Compound	Space group	Theory	Result
BiTlCs₂Br₆	Fm3̄m	r2SCAN+rVV10	electron band mass 0.29 m₀
TiBeF₆	Fm3̄m	r2SCAN	calculated band gap 4.78 eV